First-principles data

Compound, Case, Functional, Remark, Result
"antipolar o-ZrO₂ (210) film (Pbca, freestanding, 12 cation layers thick)", "orientation given in the axes of a 10.1 × 5.3 × 5.1 Å cell, both faces clean", r²SCAN+rVV10, not checked against measurements, ⟨M–O⟩ bond length of 2-coordinated surface O atoms 2.00 Å; average Bader charge of surface O_2c -1.25 e; ⟨M–O⟩ bond length of 3-coordinated surface O atoms 2.12 Å; average Bader charge of surface O_3c -1.32 e
"t-HfO₂ (110) slab in vacuum (P42/nmc, 8 cation layers)", "hkl for a 3.6 × 3.6 × 5.2 Å cell, adsorbate-free, in-plane cell optimized, areas quoted as cleaved", r²SCAN+rVV10, not checked against measurements, "mean bond length of oxygen with 2 cation neighbours on the face of higher vacuum level E_vac 2.02 Å; avg. O Bader charge (bound to 2 cations, higher-E_vac face) -1.26 e; mean bond length of oxygen with 4 cation neighbours on the face of higher vacuum level E_vac 2.23 Å; avg. O Bader charge (bound to 4 cations, higher-E_vac face) -1.33 e"
unsupported slab model of β-Ga₂O₃(010) built from 10 cation layers of the C2/m crystal, "atomic oxygen chemisorbed as peroxide, 3 per side in each 69 Å² surface cell, axes of the 12.2 × 3.0 × 5.8 Å cell", r²SCAN+rVV10, not checked against measurements, ⟨M–O⟩ bond length of 2-coordinated surface O atoms 1.79 Å; average Bader charge of surface O_2c -1.20 e; ⟨M–O⟩ bond length of 3-coordinated surface O atoms 1.93 Å; average Bader charge of surface O_3c -1.25 e; mean bond length of peroxide O bound to 1 cation (at the surface) 1.86 Å; mean Bader charge of peroxide O bound to 1 cation (at the surface) -0.57 e